Formula	Case	Functional	Remark	Result
bare AlN(10-10)	C atom (bonded to H and 2 C) of intact adsorbed acetylacetone (enol), coverage 1.08 per nm²	r2SCAN ΔSCF on r2SCAN+rVV10 geometries	its lab check passed, but had no case like this; at best metastable, as a reacted form is lower	binding energy Eb of the carbon 1s level with respect to the vacuum level of the surface without adsorbates (calibrated to one measured line) 288.88 eV
clean NiSi(010) (Pnma setting, b the shortest axis)	C atom (bonded to 3 H and Si; one of 3 alike) of intact adsorbed SiMe3Cl, coverage 0.89 per nm²	RPBE ΔSCF on r2SCAN+rVV10 geometries	its lab check passed, but had no case like this; the thin slab distorts; the surface is metastable, as it has a lower form; at best metastable, as a reacted form is lower; the hole is probably overscreened in this small cell	EB(C 1s) (EF = 0, calibrated to one experimental line) 284.61 eV
α-cristobalite SiO2(101) with 4.9 Q³ silanols/nm²	C atom (in C12H15HfS; bonded to 3 C and Hf; one of 2 alike) of the adsorbed product of the step O-Hf(MeCp)2(OMe)* + H2S → O-Hf(MeCp)2(SH)* + MeOH (earlier: Hf(MeCp)2Me(OMe) binds at O-H and loses Me as CH4), coverage 0.61 per nm²	HSE06 ΔSCF on r2SCAN+rVV10 geometries	its lab check passed, but had no case like this; the product may have lower forms	binding energy Eb of the carbon 1s level with respect to the vacuum level of the surface without adsorbates (calibrated to one measured line) 290.39 eV
adsorbate-free Mo (110) facet	C atom (bonded to H and 2 N, and to 2 Mo of the surface) of intact adsorbed 1,2,4-triazole, coverage 0.89 per nm²	RPBE ΔSCF on r2SCAN+rVV10 geometries	its lab check passed, but had no case like this	EB(C 1s) (EF = 0, calibrated to one experimental line) 285.83 eV
adsorbate-free Ru (0001) facet	C atom (bonded to 2 H, C and Ga, and to Ru of the surface; one of 3 alike) of intact adsorbed GaEt3, coverage 0.99 per nm²	r2SCAN ΔSCF on r2SCAN+rVV10 geometries	its lab check passed, but had no case like this; at best metastable, as a reacted form is lower	EB(C 1s) (EF = 0, calibrated to one experimental line) 283.51 eV
pristine MgO(100)	C atom (bonded to 3 H and Si; one of 3 alike) of intact adsorbed SiMe3(NMe2), coverage 0.71 per nm²	r2SCAN ΔSCF on r2SCAN+rVV10 geometries	its lab check passed, but had no case like this	binding energy Eb of the carbon 1s level with respect to the vacuum level of the surface without adsorbates (calibrated to one measured line) 289.23 eV
adsorbate-free Ir (111) facet	C atom (bonded to 3 H and C; one of 2 alike) of intact adsorbed iPrOH, coverage 0.98 per nm²	r2SCAN ΔSCF on r2SCAN+rVV10 geometries	-	EB(C 1s) (EF = 0, calibrated to one experimental line) 284.36 eV
pristine NiAl(110)	C atom (bonded to 3 H and C; 4.0 Å above the adsorbate-free surface's top heavy atom) of intact adsorbed iPrOH, coverage 1.08 per nm²	PBEsol ΔSCF on r2SCAN+rVV10 geometries	its lab check passed, but had no case like this; the hole is probably overscreened in this small cell; a charge-transfer final state, so the main line may lie higher	EB(C 1s) (EF = 0, calibrated to one experimental line) 285.94 eV
gaseous (benzene)(1,3-cyclohexadiene)ruthenium (Ru(C6H6)(chd))	C atom (bonded to H, 2 C and Ru; C-C 1.43 to 1.52 Å, C-Ru 2.16 Å; one of 2 alike), isolated molecule	PBEsol ΔSCF on r2SCAN+rVV10 geometries	its lab check passed, but lacked some of these elements	C 1s BE (vs. E_vac, one-point calibration to experiment) 289.36 eV; XPS chemical shift of C 1s vs. C bonded to 4 H in CH4(g) -1.48 eV
adsorbate-free W (110) facet	C atom (bonded to H, O and C, and to 2 W of the surface) of intact adsorbed MeCHO, coverage 0.88 per nm²	RPBE ΔSCF on r2SCAN+rVV10 geometries	its lab check passed, but had no case like this	EB(C 1s) (EF = 0, calibrated to one experimental line) 285.72 eV
adsorbate-free Al (111) facet	C atom (in C5MoO5; bonded to O and Mo; one of 5 alike) of the adsorbed product of the step Mo(CO)6 → Mo(CO)5* + CO*, coverage 0.91 per nm²	r2SCAN ΔSCF on r2SCAN+rVV10 geometries	its lab check passed, but had no case like this; the product may have lower forms	EB(C 1s) (EF = 0, calibrated to one experimental line) 286.26 eV
gaseous (1,3-cyclohexadiene)(methylcyclopentadienyl)iridium (Ir(MeCp)(chd))	C atom (bonded to H, 2 C and Ir; C-C 1.43 to 1.44 Å, C-Ir 2.11 Å; one of 2 alike), isolated molecule	r2SCAN ΔSCF on r2SCAN+rVV10 geometries	its lab check passed, but lacked some of these elements	C 1s BE (vs. E_vac, one-point calibration to experiment) 289.94 eV; XPS chemical shift of C 1s vs. C bonded to 4 H in CH4(g) -0.90 eV; ΔBE_initial(C 1s) vs. C bonded to 4 H in CH4(g) 0.86 eV; final-state contribution to the C 1s core-level shift relative to C bonded to 4 H in gas-phase CH4 -1.76 eV
pristine RuAl(110)	C atom (bonded to 3 H and Si; one of 3 alike) of intact adsorbed SiMe3(OH), coverage 1.00 per nm²	PBEsol ΔSCF on r2SCAN+rVV10 geometries	its lab check passed, but had no case like this; the hole is probably overscreened in this small cell; a charge-transfer final state, so the main line may lie higher	EB(C 1s) (EF = 0, calibrated to one experimental line) 285.21 eV
amorphous InGaZnO4 surface at a coverage of 6.9 OH per nm²	C atom (in C4H10Al; bonded to 2 H, C and Al; C-C 1.53 Å, C-Al 1.97 Å) of reacted AlEt3 (split into C4H10Al (on O) and C2H5 (on Ga)), coverage 0.86 per nm²	PBEsol ΔSCF on r2SCAN+rVV10 geometries	its lab check passed, but had no case like this; one small patch, and a learned potential made the glass; the surface is metastable, as it has a lower form; other products may be lower	binding energy Eb of the carbon 1s level with respect to the vacuum level of the surface without adsorbates (calibrated to one measured line) 288.38 eV
La2O3(0001) (hexagonal, hydroxylated, 10.0 OH/nm²)	C atom (in C6H16HfN2; bonded to 2 H, N and C; one of 2 alike) of the adsorbed product of the step O-H* + O-Hf(NEtMe)3* → (O)2Hf(NEtMe)2* + HNEtMe (earlier: Hf(NEtMe)4 binds at O-H and loses NEtMe as HNEtMe), coverage 0.83 per nm²	HSE06 ΔSCF on r2SCAN+rVV10 geometries	its lab check passed, but had no case like this; one of several forms of this termination; the surface is metastable, as it has a lower form; the product may have lower forms; a little less sure, as it converged slowly	binding energy Eb of the carbon 1s level with respect to the vacuum level of the surface without adsorbates (calibrated to one measured line) 289.23 eV
gaseous (3-dimethylaminopropyl)dimethylindium (InMe2(dmp))	C atom (bonded to 3 H and N; one of 2 alike), isolated molecule	r2SCAN ΔSCF on r2SCAN+rVV10 geometries	its lab check passed, but lacked some of these elements	C 1s BE (vs. E_vac, one-point calibration to experiment) 291.64 eV; XPS chemical shift of C 1s vs. C bonded to 4 H in CH4(g) 0.80 eV; ΔBE_initial(C 1s) vs. C bonded to 4 H in CH4(g) 1.59 eV; final-state contribution to the C 1s core-level shift relative to C bonded to 4 H in gas-phase CH4 -0.79 eV